Computed values

Crystal  Space group  System  Functional  Remark  Result
AuGeSiP₃  Cm, #8  -  PET-OMAD-S (machine-learned potential)  metallic, and in good metals electrons carry most of the heat; the lattice part leaves out scattering by electrons, so may be too high  wavenumber of the lowest-lying optical phonon at the Brillouin zone centre (negative if imaginary) 64.03 cm⁻¹; average κ_L at 300 K 7.483 W m⁻¹ K⁻¹; mean phonon thermal conductivity κ_ph at 300 K, excluding phonon-isotope scattering 7.582 W m⁻¹ K⁻¹
SrMg₂TeO₆  R3̄, #148  -  DFT (r2SCAN)  -  wavenumber of the lowest-lying optical phonon at the Brillouin zone centre (negative if imaginary) 103.2 cm⁻¹; average high-frequency dielectric constant 3.193; static refractive index n(0) averaged over directions 1.787
PdCuGa2  P4/mmm  -  AM05  -  wavenumber of the lowest-lying optical phonon at the Brillouin zone centre (negative if imaginary) 80.90 cm⁻¹
ordered Sn₁.₅Si₁.₅Pb  Amm2, #38  P = 2 GPa  MACE-MPA-0 (machine-learned potential)  -  wavenumber of the lowest-lying optical phonon at the Brillouin zone centre (negative if imaginary) 21.37 cm⁻¹